Simulation summary

r2SCAN + transition-state theory gives an O vacancy in amorphous InGaZnO4 of low density (5.24 g/cm³) (168-atom sample no. 5) (remark: a learned potential made the glass; not checked against measurements; corrected for the glass's own relaxation) a log10 of the defect's diffusivity in cm²/s (at 100 °C, Fermi level at the conduction band minimum, with trapping at charge 0) of -27.1, a log10 of the defect's diffusivity in cm²/s (at 200 °C, Fermi level at the conduction band minimum, with trapping at charge 0) of -21.3, a log10 of the defect's diffusivity in cm²/s (at 300 °C, Fermi level at the conduction band minimum, with trapping at charge 0) of -17.5 and a log10 of the defect's diffusivity in cm²/s (at 400 °C, Fermi level at the conduction band minimum, with trapping at charge 0) of -14.9.